r²SCAN run on La₂ScPd₄Sb₃ (P4̄m2) finished: La 5d projected DOS at the Fermi level (states/eV per La atom) = 0.63, La 4f projected DOS at the Fermi level (states/eV per La atom) = 0.099, Sc 3d projected DOS at the Fermi level (states/eV per Sc atom) = 0.74, Pd 4d projected DOS at the Fermi level (states/eV per Pd atom) = 0.17, Sb 5s projected DOS at the Fermi level (states/eV per Sb atom) = 0.016, Sb 5p projected DOS at the Fermi level (states/eV per Sb atom) = 0.26
r²SCAN run on D023 zirconium trialuminide finished: B_0 = 110 GPa